{"formula": "rhombohedral ordered In3Se0.25S0.75", "sg": "R-3m, no. 166", "xc": "HSE06", "volume [Å³/atom]": 25.9}
{"formula": "rhombohedral FePtPdNi", "sg": "R3m, no. 160", "xc": "EAM (force field)", "volume [Å³/atom]": 12.9}
{"formula": "monoclinic KRuPb2O6", "sg": "P2_1/c, no. 14", "xc": "MACE-MPA-0 (machine-learned potential)", "remark": "doubtful", "volume [Å³/atom]": 15.6}
{"formula": "Hg2Zn3Se4Te", "sg": "Cm", "xc": "PBEsol", "volume [Å³/atom]": 26.1}
{"formula": "monoclinic Pb3Zn2S2Te3", "sg": "Cm, no. 8", "xc": "HSE06", "volume [Å³/atom]": 31.9}
{"formula": "tetragonal HfMnCu4Ga2", "sg": "P4/mmm, no. 123", "xc": "PET-OMat-S (machine-learned potential)", "volume [Å³/atom]": 14.1}
{"formula": "SrAlO3", "sg": "Pm-3m", "xc": "r2SCAN", "volume [Å³/atom]": 10.9}
{"formula": "tetragonal ScMnSi", "sg": "P4/nmm, no. 129", "xc": "r2SCAN+rVV10", "volume [Å³/atom]": 16.0}